Simulation summary

With r²SCAN+rVV10, we obtain for orthorhombic BiAgCa [Pnma, No. 62] a mass density of 7.57 g cm⁻³, a cohesive energy Ec of 3.28 eV/atom and a density of states at the Fermi level of 0.005 per eV per atom.
Calculations on orthorhombic Zn2Y2O5 [Pnma, No. 62] with r2SCAN meta-GGA yield a mass density of 5.69 g cm⁻³, a decomposition energy ΔEd (compound minus competing phases) of 101 meV per atom and a cohesive energy Ec of 5.60 eV/atom.
Calculations on trigonal Ti4CO2 [P-3m1, No. 164] with r²SCAN+rVV10 yield a mass density of 5.15 g cm⁻³, a decomposition energy ΔEd (compound minus competing phases) of 22 meV per atom, a cohesive energy Ec of 6.73 eV/atom and a density of states at the Fermi level of 0.36 per eV per atom.
With HSE06 hybrid DFT, we obtain for Cs18CrAs14O4I10 [P1] a computed smallest valence-to-conduction band separation at the same k-point of 1.11 eV.
Calculations on triclinic MoNbCo2S6 [P1, No. 1] with r²SCAN+rVV10 (remark: the magnetic order is undecided) yield a net spin moment of 0.0 μB per atom.
With DFT (PBEsol), we obtain for tetragonal Pd2CoSc (212) [P4/mmm, No. 123] a surface energy γ of 2.0 J m⁻².
With r2SCAN meta-GGA, we obtain for monoclinic IrNi6 [C2, No. 5] a highest magnetic moment on any atom of 0.90 μB, a magnetization of 0.79 T, an abs((N_↑ − N_↓)/(N_↑ + N_↓)) at EF of 64 % and a min(E_non-FM) − EFM of 16 meV per magnetic atom.
Calculations on cubic AlRuNaH6 [F-43m, No. 216] with r2SCAN meta-GGA yield a cell volume per atom of 9 Å3/atom.
With r2SCAN meta-GGA, we obtain for trigonal NiSi3 [P-3m1, No. 164] a mass density of 3.99 g cm⁻³, a decomposition energy ΔEd (compound minus competing phases) of 7 meV per atom, a cohesive energy Ec of 4.92 eV/atom and a density of states at the Fermi level of 0.20 per eV per atom.
With r2SCAN meta-GGA, we obtain for hexagonal Be19SiO2N10 [P63/mmc, No. 194] a cell volume per atom of 7 Å3/atom.
Calculations on trigonal WSnCoO6 [P-31c, No. 163] with r²SCAN+U+rVV10 yield a mass density of 7.39 g cm⁻³ and a decomposition energy ΔEd (compound minus competing phases) of 175 meV per atom.
With r2SCAN meta-GGA, we obtain for monoclinic UZnCaO5 [P21/m, No. 11] a computed band gap of 1.1 eV.
Calculations on cubic Sn7GaLi [P-43m, No. 215] with r²SCAN+rVV10 yield a mass density of 5.56 g cm⁻³, a decomposition energy ΔEd (compound minus competing phases) of 9 meV per atom, a cohesive energy Ec of 3.31 eV/atom and a density of states at the Fermi level of 0.02 per eV per atom.
Calculations on tetragonal GaTlSe2 [I-4m2, No. 119] with r²SCAN+rVV10 yield a first-step O2 uptake by mass of 5.6 %.
Calculations on rhombohedral In3B4 [R-3m, No. 166] with r2SCAN meta-GGA yield a net spin moment of 0.0 μB per atom.
Calculations on orthorhombic Hf2N2Se [Immm, No. 71] with HSE06 hybrid DFT yield a computed smallest valence-to-conduction band separation at the same k-point of 2.93 eV, a mass density of 8.80 g cm⁻³ and a decomposition energy ΔEd (compound minus competing phases) of 37 meV per atom.
Calculations on tetragonal Rh4Co3Zr [I4/mmm, No. 139] with r2SCAN meta-GGA yield a cell volume per atom of 14 Å3/atom.
With r2SCAN meta-GGA, we obtain for tetragonal CrSi2 (101) [I4/mmm, No. 139] (NM calculation) a surface energy γ of 2.5 J m⁻².
With r2SCAN meta-GGA, we obtain for hexagonal NiCo [P-6m2, No. 187] a mass density of 9.21 g cm⁻³, a decomposition energy ΔEd (compound minus competing phases) of 36 meV per atom, a cohesive energy Ec of 4.68 eV/atom and a density of states at the Fermi level of 0.92 per eV per atom.
With AMSET (on r²SCAN's bands), we obtain for orthorhombic Pb2TlSbO4 [Pmn21, No. 31] (light: 405, lifetime: 1, gap: HSE06, bands: semilocal) an electron mobility μn in the solar cell of 45.1 cm2/V·s and a hole mobility in the cell of 2.0 cm2/V·s.
Calculations on In2AlO4 [Cmcm] with r2SCAN meta-GGA yield a computed band gap of 1.5 eV.
Calculations on trigonal GaRhMn [P3m1, No. 156] with r2SCAN meta-GGA yield a computed band gap of 0.0 eV.
Calculations on orthorhombic AuCa [Cmcm, No. 63] with r2SCAN meta-GGA yield a mass density of 7.81 g cm⁻³, a decomposition energy ΔEd (compound minus competing phases) of -43 meV per atom, a cohesive energy Ec of 3.60 eV/atom and a density of states at the Fermi level of 0.63 per eV per atom.
With r2SCAN meta-GGA, we obtain for La3O4 [C2/m] a mass density of 6.27 g cm⁻³, a decomposition energy ΔEd (compound minus competing phases) of 30 meV per atom and a cohesive energy Ec of 6.79 eV/atom.
With r²SCAN+rVV10, we obtain for tetragonal Al3YS6 [P4/ncc, No. 130] a mass density of 2.69 g cm⁻³, a decomposition energy ΔEd (compound minus competing phases) of 64 meV per atom and a cohesive energy Ec of 4.90 eV/atom.
Calculations on orthorhombic GaSi5 [Cmce, No. 64] with r2SCAN meta-GGA yield a mass density of 2.88 g cm⁻³, a decomposition energy ΔEd (compound minus competing phases) of 23 meV per atom, a cohesive energy Ec of 4.34 eV/atom and a density of states at the Fermi level of 0.07 per eV per atom.
Calculations on tetragonal ZnCuMnP2 [P42/nmc, No. 137] with r²SCAN+rVV10 yield a computed band gap of 0.0 eV.
Calculations on tetragonal VNi2O4 [I41/amd, No. 141] with r²SCAN+U yield a mass density of 5.43 g cm⁻³ and a decomposition energy ΔEd (compound minus competing phases) of 22 meV per atom.
Calculations on cubic Rh3Co2Fe11 [Pm-3m, No. 221] with r2SCAN meta-GGA yield a bulk elastic modulus of 203 GPa.
With r²SCAN+U, we obtain for monoclinic TiFe2O5 [C2/m, No. 12] a spin-spiral energy gain over the lowest collinear state of 8.7 meV per magnetic atom, a spin rotation per unit length along the spiral propagation direction of 426 ° per nm and a spin-spiral wavelength λ of 8 Å.
Calculations on SrW5Ge3 [Pmm2] with r2SCAN meta-GGA yield a mass density of 12.01 g cm⁻³, a decomposition energy ΔEd (compound minus competing phases) of 70 meV per atom, a cohesive energy Ec of 6.04 eV/atom and a density of states at the Fermi level of 0.37 per eV per atom.
Calculations on monoclinic Li2GeIrO6 [P2/c, No. 13] with r2SCAN meta-GGA yield a mass density of 6.23 g cm⁻³, a decomposition energy ΔEd (compound minus competing phases) of 73 meV per atom and a cohesive energy Ec of 4.62 eV/atom.